{"compound": "Ni5ZrO4(BO3)2", "space_group": "Pnma, No. 62", "method": "r2SCAN+U", "modulus of rigidity [GPa]": 78, "Young's modulus E [GPa]": 205}
{"compound": "KTb2CuTe4", "space_group": "Cmcm", "method": "r²SCAN", "modulus of rigidity [GPa]": 20, "Young's modulus E [GPa]": 52}
{"compound": "TiAl3C3", "space_group": "P63/mmc, No. 194", "method": "r²SCAN", "modulus of rigidity [GPa]": 146, "Young's modulus E [GPa]": 351}
{"compound": "Mg2MnPd6", "space_group": "Pnma", "method": "r²SCAN", "modulus of rigidity [GPa]": 47, "Young's modulus E [GPa]": 128}
{"compound": "K2TeO3", "space_group": "P-3, No. 147", "method": "r²SCAN", "modulus of rigidity [GPa]": 15, "Young's modulus E [GPa]": 38}
{"compound": "tau-Co21Al2B6", "method": "r²SCAN", "modulus of rigidity [GPa]": 93, "Young's modulus E [GPa]": 245}
{"compound": "Y3Cu2Ge4", "space_group": "C2/m, No. 12", "method": "r²SCAN", "modulus of rigidity [GPa]": 60, "Young's modulus E [GPa]": 148}
{"compound": "La3Ni4Ge4", "space_group": "Immm, No. 71", "method": "r²SCAN", "modulus of rigidity [GPa]": 34, "Young's modulus E [GPa]": 92}
{"compound": "Ag4(SO4)Te", "space_group": "P213", "method": "r2SCAN+rVV10", "modulus of rigidity [GPa]": 17, "Young's modulus E [GPa]": 46}
{"compound": "Y5InTe4", "space_group": "I4/m, No. 87", "method": "r2SCAN+rVV10", "modulus of rigidity [GPa]": 35, "Young's modulus E [GPa]": 89}
{"compound": "Li2Au6In", "space_group": "P42/mnm, No. 136", "method": "r²SCAN", "modulus of rigidity [GPa]": 30, "Young's modulus E [GPa]": 81}
{"compound": "MgTi3O", "space_group": "Cmcm, No. 63", "method": "r²SCAN", "modulus of rigidity [GPa]": 64, "Young's modulus E [GPa]": 162}